First-principles data

[MS0] Ga₅Rh₆Sc (010) surface (space group Cmmm, #65), 12.8 Å thin film (remark: doubtful: it includes the strain energy of another functional's geometry): surface energy γ = 1.62 J/m^2
[HSE06 hybrid DFT] HgCd₂Se₂Te (010) surface (space group Imm2, #44), 11.1 Å thin film: surface energy γ = 0.24 J/m^2